With hybrid DFT (HSE06), we obtain for CaZrSb2 in R3m a ΔHf of -0.89 eV atom⁻¹.
With rev-vdW-DF2, we obtain for tetragonal Mn3NPt in P-4m2 (remark: doubtful: it includes the strain energy of another functional's geometry) a ΔHf of -0.43 eV atom⁻¹.